| formula | case | theory | remark | overall reaction energy per atom removed [eV] |
|---|---|---|---|---|
| ScF3(100) surface at its five-coordinated site | reaction Sc* + 3 F* + 3 HCl(g) → Sc vacancy + ScCl3(g) + 3 HF(g) at a top Sc atom (originally bonded to 5 F), 1.62 nm² surface cell | rev-vdW-DF2//r2SCAN+rVV10 | r2SCAN+rVV10 missed its lab check on which materials etch; the vacancy's form may be peculiar to r2SCAN+rVV10 | 5.57 |
| bare amorphous Al2O3 | reaction Al* + 3 Hacac(g) → Al vacancy holding 3 H + Al(acac)3(g) at a top Al atom (originally bonded to 3 O), 1.11 nm² cell | RPBE//r2SCAN+rVV10 | r2SCAN+rVV10 missed its lab check on which materials etch; one patch of a glass that a learned potential made | -2.62 |